DFT results

Calculations on the recoil ejection of TiO from the surface of bare TiN(100) modified by 2:1 O-for-N replacement (5.6/nm²) (kick along the outward normal to the group TiO as a whole with ligands that it shared with its neighbours, which has 1 Ti-N, 3 Ti-O and 1 O-Ti bonds to the surface and whose Ti is outermost, 0.71 nm² cell at 0 K, one trajectory after a recoil of 13.4 eV) with r²SCAN molecular dynamics yield a TiO restoring force (t = 92.98 fs) of 1.91 eV/Å and a TiO restoring force (t = 124.52 fs) of 0.98 eV/Å.